First-principles data

* tetragonal Gd2Au2Al6Si3 (space group I4mm): PBE+U formation energy -0.42 eV/atom
* tetragonal LiBiNb2O6 (space group P4/mmm): GGA-PBEsol (remark: doubtful: it includes the strain energy of another functional's geometry) formation energy -2.03 eV/atom
* HfZrNb2O8 (space group Pmm2), +1% biaxial strain in the (001) plane, other dimensions held: PW91 strain energy 4.170 meV per atom, direction-averaged in-plane stress σip (positive for tension) 5.595 GPa
* cubic TiCo2Hg (space group Fm-3m): GGA-PBE (remark: doubtful) DOS within ~0.2 eV of EF 0.407 states/eV per atom
* ZrV4N5 (space group Immm), +2.4% uniaxial strain along [100]: r²SCAN DOS within ~0.2 eV of EF 0.692 states/eV per atom, uniaxial stress (tension positive) 7.366 GPa
* trigonal Sn3SeTe2 (space group P-3m1), -2.25% equibiaxial strain in (0001), other strain components zero: GGA-PBE strain energy 10.58 meV per atom, direction-averaged in-plane stress σip (positive for tension) -2.515 GPa
* carobbiite (potassium fluoride), +0.8% (001) biaxial strain: DFT-LDA lowest optical phonon frequency at Γ (imaginary shown as negative) 200.7 1/cm
* trigonal La2YSc3O9 (space group P3m1): GGA-PBEsol effective mass of electrons 1.79 m_0
* orthorhombic PbPt3S4 (space group Pmmm): GGA-PBE mean atomic volume 22.0 Å³ per atom
* cubic bismuth (space group Im-3m): GGA-PBE D(EF) 0.690 states/eV per atom, mean carrier speed at the Fermi energy 13.18 10⁵ m/s
* C11b Cr2Al (space group I4/mmm): LAK mean atomic volume 12.7 Å³ per atom
* trigonal ordered Hf0.5Ti0.5S2 (space group P3m1): LDA+SOC (remark: doubtful: the gap is so narrow that the bands may be inverted) effective mass of electrons 0.99 m_0